compound	space group	functional	remark	min. optical phonon freq. at Γ (imag. as negative) [cm⁻¹]
Fe4CoPd2Ni intermetallic	P4mm	PET-OMat-S (machine-learned potential)	-	73.18
K3F2Br	Immm	PBEsol	-	48.81
BaMgBiH (barium magnesium bismuth hydride)	P4/nmm	PBEsol	-	59.17
ScPd2Sn intermetallic	P6_3/mmc	PBEsol	-	55.43
Ta2RuSi2 (tantalum ruthenium silicide)	C2/m	PBEsol	-	100.5
CaMg6Zn6 intermetallic	P6/mmm	PET-OMAD-S (machine-learned potential)	-	55.41
SrNiCuSi (strontium nickel copper silicide)	R3m	PBEsol	-	80.06
TaVMo intermetallic	P4/nmm	MACE-MPA-0 (machine-learned potential)	-	78.65
KTlCl2 (potassium thallium chloride)	R3m	SevenNet-l3i5 (machine-learned potential)	-	39.95
SrPdTe (strontium palladium telluride)	I4_1md	PET-OMAD-S (machine-learned potential)	-	48.18
Pt2AuAg3 intermetallic	P-3m1	PET-OMat-S (machine-learned potential)	-	56.76
HfNbIn intermetallic	I4mm	PBEsol	-	140.1
NbCrP (niobium chromium phosphide)	P-62m	MACE-MPA-0 (machine-learned potential)	-	142.5
Ti8Si (titanium silicide)	I4/mmm	PBEsol	-	136.4
CsIF	I4/mmm	SevenNet-l3i5+D3(BJ) (machine-learned potential)	-	31.43
zinc perrhenate	P-3m1	SevenNet-l3i5+D3(BJ) (machine-learned potential)	-	-30.26
Nb4Ir5Zn intermetallic	P4/mmm	PBEsol	-	51.92
ZrTaSi (zirconium tantalum silicide)	I4/mmm	PBEsol	-	137.5
Cs2TlAs (cesium thallium arsenide)	P2_1/m	PBEsol	-	31.28
CaCo2SiP	I4mm	PBEsol	-	214.0
CaPd4Sn2 intermetallic	I4/mcm	PBEsol	-	42.73
NbVC (niobium vanadium carbide)	Pnma	SevenNet-l3i5 (machine-learned potential)	-	69.20
Ga2SSeTe	Cc	PBEsol	-	46.19
Hg3S2Te	Cc	PET-OMAD-S (machine-learned potential)	-	18.29
YRh4Ga2Al	R-3m	PBEsol	-	115.6
Sr2Ni2As2N	C2/m	PET-OMat-S (machine-learned potential)	-	86.84
SrAg5Se4 (strontium silver selenide)	Immm	PBEsol	-	32.48
Cr3B2 (chromium boride)	P4/mbm	SevenNet-l3i5 (machine-learned potential)	-	136.1
La2YNi2B2N3	I4/mmm	PBEsol	-	105.9
AuAg4Al intermetallic	Cmmm	PET-OMat-S (machine-learned potential)	-	61.85
Ag2PdSnF8 (silver palladium tin fluoride)	P-1	SevenNet-0 (machine-learned potential)	doubtful: it relaxed to a cell whose proportions differ from the given one's by over 8%	21.36
PdCuZnAl intermetallic	F-43m	PET-OMat-S (machine-learned potential)	-	122.4